Computed values

RhCu in R3̄m, no. 166, with the lattice vectors of PtCu by DFT (PBEsol) → theoretical energy band gap 0.00 eV